Calculated properties

At the r2SCAN level, SrAl₂ZrO₆ (#155) (remark: doubtful: it includes the strain energy of another functional's geometry) shows a formation energy of -3.34 eV/atom. According to PBE+D3(BJ), PtTe (R-3m) (+2% biaxial strain in the (0001) plane) has a N(E) within ~0.2 eV of EF of 0.481 states/eV per atom, a Fermi-surface average of vF of 8.139 10⁵ m/s, a strain-induced change in total energy of 8.313 meV atom⁻¹ and an avg. in-plane stress (+ = tension) of 3.192 GPa. At the PBE level, FeNiB₂ (#31) (+4.5% shear, axes [001] and [010]) shows a mean nearest-neighbour (NN) spacing of 1.959 Å, a shortest B–neighbor distance in the first coordination shell of 1.837 Å and a maximum distance from B to its first-shell neighbors of 2.215 Å. At the HSE06@PBE level, a sheet of SnSe2 (-1.2% biaxial strain in its plane) shows a theoretical E_gap of 1.35 eV. At the GFN1-xTB (tight binding) level, 4H-silicon carbide (#186) shows a hole effective mass (harmonic mean over directions) of 1.030 mₑ. In experiments on it, the hole mass is 1 m_e (4H, density-of-states). At the r2SCAN level, Ni₄GeSi₃ (#6) (+3% equibiaxial strain in (001), other strain components zero) shows a N(E) within ~0.2 eV of EF of 0.269 states/eV per atom. At the PET-OMat-S (machine-learned potential) level, GaAlAsP (#8) (-1.5% strain applied along the [100] axis) shows an average volume per atom of 22.0 Å³ per atom. At the rev-vdW-DF2 level, YLuCl₆ (#5) (+1% strain applied along the [100] axis) (remark: doubtful: the pseudopotential, basis or grid may have caused an error) shows a softest optical mode frequency at q = 0 (negative if unstable) of -29.22 cm⁻¹. At the PBEsol level, NbMoN₂ (#164) shows an a of 2.863 Å, a cell length c of 5.711 Å, a theoretical density of 8.882 g/cc and a mean nearest-neighbour (NN) spacing of 2.176 Å. According to PBE, WMnS₂Se₂ (#156) (remark: doubtful: it includes the strain energy of another functional's geometry) has a formation energy of -0.53 eV/atom. At the PBE level, Sc₂MnRh₅C₂ (#127) shows an a of 9.228 Å and a cell length c of 3.106 Å. According to PBE, AlInAsSb (Pmm2) (on the lattice of AlInPSb) (remark: without LO-TO splitting) has a highest optical phonon frequency at Γ of 335 cm⁻¹. According to HSEsol, thortveitite-type indium germanate (-1.2% strain applied along the [001] axis) has a theoretical Eg (direct) of 3.722 eV. Experimentally, unstrained In2Ge2O7 (C2/m) has a band gap of 4.43 eV. At the LAK level, Al₄PAs₃ (#160) (remark: doubtful: it includes the strain energy of another functional's geometry) shows a formation energy of -0.62 eV/atom. According to PET-OMat-S (machine-learned potential), FePtPdNi (P2/m) has a softest optical mode frequency at q = 0 (negative if unstable) of 48.90 cm⁻¹. At the PBE level, PbB₂GeO₆ (#148) (-1.5% equibiaxial strain in (0001), other strain components zero) shows an avg. in-plane stress (+ = tension) of -5.710 GPa.